scalar-relativistic r2SCAN run on free pair of neutral sodium and antimony atoms, lowest electronic state found, spin-unrestricted finished: expectation value of S² (0.2 Å apart) = 2.01, expectation value of S² (0.25 Å apart) = 2.01, expectation value of S² (0.3 Å apart) = 2.00, expectation value of S² (0.35 Å apart) = 0.00, expectation value of S² (0.4 Å apart) = 0.00, expectation value of S² (0.45 Å apart) = 0.00
scalar-relativistic r2SCAN run on an isolated pair of neutral Cd and In atoms, lowest electronic state found, spin-unrestricted finished: expectation value of S² (2.4 Å apart) = 0.76, expectation value of S² (2.6 Å apart) = 0.76, expectation value of S² (2.8 Å apart) = 0.76
scalar-relativistic r2SCAN run on an isolated pair of neutral Y and Tl atoms, lowest electronic state found, spin-unrestricted finished: expectation value of S² (1.4 Å apart) = 2.01, expectation value of S² (1.5 Å apart) = 2.01, expectation value of S² (1.6 Å apart) = 2.01, expectation value of S² (1.8 Å apart) = 2.01, expectation value of S² (2 Å apart) = 2.02, expectation value of S² (2.2 Å apart) = 2.50
scalar-relativistic r2SCAN run on free pair of neutral nickel and silver atoms, lowest electronic state found, spin-unrestricted finished: expectation value of S² (1.3 Å apart) = 0.76, expectation value of S² (1.4 Å apart) = 0.76, expectation value of S² (1.5 Å apart) = 0.75, expectation value of S² (1.6 Å apart) = 0.75, expectation value of S² (1.8 Å apart) = 0.75, expectation value of S² (2 Å apart) = 0.80
scalar-relativistic r2SCAN run on free pair of neutral helium and zirconium atoms, lowest electronic state found, spin-unrestricted finished: expectation value of S² (0.7 Å apart) = 2.02, expectation value of S² (0.8 Å apart) = 2.02, expectation value of S² (0.9 Å apart) = 2.02, expectation value of S² (1 Å apart) = 2.01, expectation value of S² (1.1 Å apart) = 6.00, expectation value of S² (1.2 Å apart) = 6.00
scalar-relativistic r2SCAN run on an isolated pair of neutral Xe and Pt atoms, lowest electronic state found, spin-unrestricted finished: expectation value of S² (0.4 Å apart) = 2.01, expectation value of S² (0.45 Å apart) = 2.00, expectation value of S² (0.5 Å apart) = 2.01, expectation value of S² (0.6 Å apart) = 2.04, expectation value of S² (0.7 Å apart) = 1.01, expectation value of S² (0.8 Å apart) = 2.00
scalar-relativistic r2SCAN run on free pair of neutral lutetium and platinum atoms, lowest electronic state found, spin-unrestricted finished: expectation value of S² (1 Å apart) = 0.77, expectation value of S² (1.1 Å apart) = 0.76, expectation value of S² (1.2 Å apart) = 0.76, expectation value of S² (1.3 Å apart) = 0.75, expectation value of S² (1.4 Å apart) = 0.75, expectation value of S² (1.5 Å apart) = 0.75
scalar-relativistic r2SCAN run on free pair of neutral calcium and gold atoms, lowest electronic state found, spin-unrestricted finished: expectation value of S² (0.7 Å apart) = 0.76, expectation value of S² (0.8 Å apart) = 0.76, expectation value of S² (0.9 Å apart) = 0.76, expectation value of S² (1 Å apart) = 0.76, expectation value of S² (1.1 Å apart) = 0.76, expectation value of S² (1.2 Å apart) = 0.76
scalar-relativistic r2SCAN run on free pair of neutral chromium and germanium atoms, lowest electronic state found, spin-unrestricted finished: expectation value of S² (0.6 Å apart) = 0.00, expectation value of S² (0.7 Å apart) = 0.00, expectation value of S² (0.8 Å apart) = 0.00, expectation value of S² (0.9 Å apart) = 0.00, expectation value of S² (1 Å apart) = 0.00, expectation value of S² (1.1 Å apart) = 2.02
scalar-relativistic r2SCAN run on free pair of neutral antimony and bismuth atoms, lowest electronic state found, spin-unrestricted finished: expectation value of S² (0.9 Å apart) = 0.44, expectation value of S² (1 Å apart) = 0.00, expectation value of S² (1.1 Å apart) = 0.00, expectation value of S² (1.2 Å apart) = 0.00, expectation value of S² (1.3 Å apart) = 0.00, expectation value of S² (1.4 Å apart) = 0.00
scalar-relativistic r2SCAN run on an isolated pair of neutral Nb and Te atoms, lowest electronic state found, spin-unrestricted finished: expectation value of S² (0.35 Å apart) = 3.76, expectation value of S² (0.4 Å apart) = 0.76, expectation value of S² (0.45 Å apart) = 0.77, expectation value of S² (0.5 Å apart) = 15.77, expectation value of S² (0.6 Å apart) = 0.75, expectation value of S² (0.7 Å apart) = 0.75
scalar-relativistic r2SCAN run on an isolated pair of neutral Sr and Mo atoms, lowest electronic state found, spin-unrestricted finished: expectation value of S² (0.8 Å apart) = 0.00, expectation value of S² (0.9 Å apart) = 0.00, expectation value of S² (1 Å apart) = 2.01, expectation value of S² (1.1 Å apart) = 2.01, expectation value of S² (1.2 Å apart) = 2.01, expectation value of S² (1.3 Å apart) = 2.01